At the DFT-r2SCAN level, the Al_Si-B_Si associate in 4H-SiC [P6₃mc, hexagonal] (polytype 4H, total charge Q = 0, local symmetry Cs) (remark: the structure may be metastable in r2SCAN) shows a mean distance from B to 2 C neighbours (for the defect's B) of 1.635 Å and a net spin moment of 0 μB.